Simulation summary

Task: estimate the r²SCAN+D4 result for a freestanding sheet of PS₂SeZn [C2/m, monoclinic] (2-layer).
Answer: cleavage energy 0.2 J/m2